Computed values

Si(110), with one H on each top Si atom, after replacing 9.6 H per nm² by Cl (1.25 nm² cell) was studied in r²SCAN+rVV10 (remark: from a provisional projection), where its average Cl–Si ICOHP of added Cl bonded to 1 Si equals -7.23 eV and its ⟨ICOBI⟩(Cl–Si), added Cl, CN_Si = 1 equals 0.91.

a rearranged form of α-cristobalite SiO2(101) with NH2, after replacing 1.2 NH2 per nm² by Cl (1.63 nm² cell) was studied in r²SCAN+rVV10 (remark: from a provisional projection; the surface is metastable, as it has a lower form), where its average Cl–Si ICOHP of added Cl bonded to 1 Si equals -7.83 eV and its ⟨ICOBI⟩(Cl–Si), added Cl, CN_Si = 1 equals 0.86.